Simulation summary

BaBi<sub>3</sub> in #12
functional: r2SCAN+rVV10
single-crystal elastic constant C46: -2.9 GPa

Sc<sub>5</sub>TiIn<sub>6</sub> in #71
functional: DFT-r2SCAN
single-crystal elastic constant C11: 130 GPa
single-crystal elastic constant C12: 56.3 GPa
single-crystal elastic constant C13: 35.2 GPa
single-crystal elastic constant C22: 120 GPa
single-crystal elastic constant C23: 55.0 GPa
single-crystal elastic constant C33: 130 GPa

NbWCr<sub>4</sub> in #216
functional: DFT-r2SCAN
single-crystal elastic constant C11: 334 GPa
single-crystal elastic constant C12: 232 GPa
single-crystal elastic constant C44: 95.7 GPa

YMgAu<sub>4</sub>Ga<sub>2</sub> in #166
functional: DFT-r2SCAN
single-crystal elastic constant C11: 157 GPa
single-crystal elastic constant C12: 87.1 GPa
single-crystal elastic constant C13: 78.9 GPa
single-crystal elastic constant C33: 99.9 GPa
single-crystal elastic constant C44: 22.9 GPa
single-crystal elastic constant C14: -14.1 GPa

BaSr<sub>3</sub>Ca<sub>8</sub> in #8
functional: DFT-r2SCAN
single-crystal elastic constant C44: 3.2 GPa
single-crystal elastic constant C55: 11.9 GPa
single-crystal elastic constant C66: 12.2 GPa
single-crystal elastic constant C15: -4.2 GPa
single-crystal elastic constant C25: 2.0 GPa
single-crystal elastic constant C35: 2.8 GPa

BaLa<sub>2</sub>F<sub>8</sub> in #12
functional: DFT-r2SCAN
remark: elastically unstable
single-crystal elastic constant C44: 9.1 GPa
single-crystal elastic constant C55: 25.5 GPa
single-crystal elastic constant C66: 2.6 GPa
single-crystal elastic constant C15: 2.6 GPa
single-crystal elastic constant C25: -2.7 GPa
single-crystal elastic constant C35: -11.2 GPa

Ba<sub>2</sub>ZnSi<sub>2</sub>O<sub>7</sub> in #15
functional: DFT-r2SCAN
single-crystal elastic constant C46: -9.3 GPa

C6H6NNaO3S in P21/c
functional: r2SCAN+rVV10
single-crystal elastic constant C44: 10.3 GPa
single-crystal elastic constant C55: 5.5 GPa
single-crystal elastic constant C66: 5.9 GPa
single-crystal elastic constant C15: -7.1 GPa
single-crystal elastic constant C25: -1.6 GPa
single-crystal elastic constant C35: -3.2 GPa

GdFe<sub>6</sub>Sn<sub>6</sub> in #63
functional: DFT-r2SCAN
single-crystal elastic constant C11: 237 GPa
single-crystal elastic constant C12: 40.1 GPa
single-crystal elastic constant C13: 38.6 GPa
single-crystal elastic constant C22: 191 GPa
single-crystal elastic constant C23: 64.0 GPa
single-crystal elastic constant C33: 194 GPa

YMg<sub>3</sub>Au<sub>4</sub> in #123
functional: DFT-r2SCAN
single-crystal elastic constant C11: 140 GPa
single-crystal elastic constant C12: 50.2 GPa
single-crystal elastic constant C13: 78.3 GPa
single-crystal elastic constant C33: 122 GPa
single-crystal elastic constant C44: 38.2 GPa
single-crystal elastic constant C66: 22.6 GPa

CaPtInSn in #36
functional: DFT-r2SCAN
single-crystal elastic constant C44: 45.0 GPa
single-crystal elastic constant C55: 65.5 GPa
single-crystal elastic constant C66: 33.8 GPa

BaGaSn in P63/mmc
functional: DFT-r2SCAN
single-crystal elastic constant C11: 83.6 GPa
single-crystal elastic constant C12: 18.9 GPa
single-crystal elastic constant C13: 25.6 GPa
single-crystal elastic constant C33: 51.9 GPa
single-crystal elastic constant C44: 32.5 GPa